4H-SiC, Sc at the Si position adjacent to Ti at the Si position, 4H polytype, charge 0, spin 1/2, on the quasi-cubic site of Si and the quasi-cubic site of Si, about C1 symmetry, nucleus: Si with 4 C at 1.87 to 1.88 Å, 1.87 Å from the atom with the most spin by DD-PBE0 on HSE06 geometries (remark: the isotropic part lacks core polarization) → Si-29 contact hyperfine constant 25.6 MHz, anisotropic HF interaction constant b for ²⁹Si (defined by A∥ = a + 2b) 0.76 MHz